First-principles data

According to r²SCAN+rVV10, Rb2Au2UTe4 (space group C2/m, No. 12) has an electric field gradient (EFG) Vzz at gold nuclei of 39.3 ×10²¹ V/m² and an Au-site field-gradient asymmetry parameter of 0.29.
According to DFT (r2SCAN), LiOsO4 (space group P2/c) has an electric field gradient (EFG) Vzz at osmium nuclei of -15.7 ×10²¹ V/m², an Os-site field-gradient asymmetry parameter of 0.21, an Os NQCC (absolute value) of 326 MHz and a highest NQR transition frequency for Os of 164 MHz.
According to r²SCAN+rVV10, RbYHgBr6 (space group P-31c) has an electric field gradient (EFG) Vzz at mercury nuclei of -1.23 ×10²¹ V/m², a Hg-site field-gradient asymmetry parameter of 0.00, a Hg NQCC (absolute value) of 11.5 MHz and a highest NQR transition frequency for Hg of 5.77 MHz.
At the DFT (r2SCAN) level, RhAuGe2 (space group R-3m) shows an electric field gradient (EFG) Vzz at rhodium nuclei of -0.12 ×10²¹ V/m², an electric field gradient (EFG) Vzz at gold nuclei of -30.3 ×10²¹ V/m², an Au-site field-gradient asymmetry parameter of 0.00, an Au NQCC (absolute value) of 400 MHz and a highest NQR transition frequency for Au of 200 MHz.
At the DFT (r2SCAN) level, MgPt2Zn (space group Cmmm, No. 65) shows an electric field gradient (EFG) Vzz at platinum nuclei of 21.0 ×10²¹ V/m² and a Pt-site field-gradient asymmetry parameter of 0.09.
At the DFT (r2SCAN) level, Nb2Ir2InBi (space group I-42d, No. 122) shows an electric field gradient (EFG) Vzz at iridium nuclei of -12.0 ×10²¹ V/m² and an Ir-site field-gradient asymmetry parameter of 0.90.
At the DFT (r2SCAN) level, PdAuAl (space group P-62m, No. 189) shows an electric field gradient (EFG) Vzz at gold nuclei of -8.24 ×10²¹ V/m² and an Au-site field-gradient asymmetry parameter of 0.92.
According to r²SCAN+rVV10, Ba3O2Cl (space group C2/m, No. 12) has an electric field gradient (EFG) Vzz at chlorine nuclei of 0.82 ×10²¹ V/m², a Cl-site field-gradient asymmetry parameter of 0.51, a Cl NQCC (absolute value) of 1.62 MHz and a highest NQR transition frequency for Cl of 0.843 MHz.
At the DFT (r2SCAN) level, Sr2Au6Al3 (space group R-3c, No. 167) shows an electric field gradient (EFG) Vzz at gold nuclei of 22.1 ×10²¹ V/m² and an Au-site field-gradient asymmetry parameter of 0.65.
According to DFT (r2SCAN), Hg2CdZnS4 (space group I-42m) has an electric field gradient (EFG) Vzz at mercury nuclei of -3.95 ×10²¹ V/m², a Hg-site field-gradient asymmetry parameter of 0.00, a Hg NQCC (absolute value) of 37.0 MHz and a highest NQR transition frequency for Hg of 18.5 MHz.
At the DFT (r2SCAN) level, La3PdPt2In3 (space group P-62m, No. 189) shows an electric field gradient (EFG) Vzz at platinum nuclei of 40.8 ×10²¹ V/m² and a Pt-site field-gradient asymmetry parameter of 0.00.
According to DFT (r2SCAN), La7Pt4Au (space group Cm, No. 8) has an electric field gradient (EFG) Vzz at gold nuclei of -13.5 ×10²¹ V/m², an Au-site field-gradient asymmetry parameter of 0.25, an Au NQCC (absolute value) of 179 MHz and a highest NQR transition frequency for Au of 90.5 MHz.
At the DFT (r2SCAN) level, Ni3Pd2Pt3 (space group Pmmm, No. 47) shows an electric field gradient (EFG) Vzz at palladium nuclei of -0.80 ×10²¹ V/m², a Pd-site field-gradient asymmetry parameter of 0.03, a Pd NQCC (absolute value) of 12.8 MHz and a highest NQR transition frequency for Pd of 3.85 MHz.
At the r²SCAN+rVV10 level, KHgICl2 (space group P21/m, No. 11) shows an electric field gradient (EFG) Vzz at mercury nuclei of 31.1 ×10²¹ V/m² and a Hg-site field-gradient asymmetry parameter of 0.74.
According to DFT (r2SCAN), NbIrSi (space group Pnma) has an electric field gradient (EFG) Vzz at iridium nuclei of 4.49 ×10²¹ V/m² and an Ir-site field-gradient asymmetry parameter of 0.91.
At the DFT (r2SCAN) level, Zr2AuO (space group Cmcm, No. 63) shows an electric field gradient (EFG) Vzz at gold nuclei of 32.2 ×10²¹ V/m², an Au-site field-gradient asymmetry parameter of 0.19, an Au NQCC (absolute value) of 426 MHz and a highest NQR transition frequency for Au of 214 MHz.